Simulation summary

crystal  symmetry  functional  result
TaWNb8  P-1, #2  DFT (r2SCAN)  density of states within about 0.4 eV of the Fermi level 1.210 states/eV per atom; shear modulus (Hill average) 37.34 GPa; Young's modulus (Hill average) 105.1 GPa; highest zone-centre vibration of the computed cell 207.9 cm⁻¹; energy of mixing from WNb4 and TaNb4 in the C2/m structure -6.682 meV/atom; Poisson's ratio (Hill average) 0.407
Y6P3Te2S  C2/m, #12  DFT-PBEsol  density of states within about 0.4 eV of the Fermi level 0.336 states/eV per atom; shear modulus (Hill average) 51.33 GPa; Young's modulus (Hill average) 127.6 GPa; highest zone-centre vibration of the computed cell 324.0 cm⁻¹; energy of mixing from Y2PTe and Y2PS in the R-3m structure 32.66 meV/atom; Poisson's ratio (Hill average) 0.242